Simulation summary

At the one-shot HSE06 on r2SCAN+rVV10 orbitals and geometries level, a T-phase (P42/nmc) HfO₂ (101) film with 5 layers of metal ions and vacuum on both sides (indexed on a 3.6 × 3.6 × 5.2 Å cell, with 2 × (O replaced by NH) on each face per 45 Å² cell) (remark: not checked against measurements; it may have no barrier to the lower form; sensitive to the arrangement of H; only metastable; the k-mesh can miss a band edge) shows an ionisation energy (mean of both faces) of 6.11 eV, an electron affinity (mean of both faces) of 1.02 eV and a theoretical band gap (counting any surface states) of 5.1 eV.